DFT-r2SCAN predicts that ZnKH3 (space group Pm-3m) has a formation energy from the elements of -0.12 eV atom⁻¹.

DFT-r2SCAN gives Ni3Mn2Sb2 (space group Pn-3m) a formation energy from the elements of -0.21 eV atom⁻¹.

PBE+D3 predicts that C6H3N2Br5 (space group P1) has a formation energy from the elements of 0.21 eV atom⁻¹.

DFT-r2SCAN gives HfCuCsS3 (space group Cmcm) a formation energy from the elements of -1.49 eV atom⁻¹.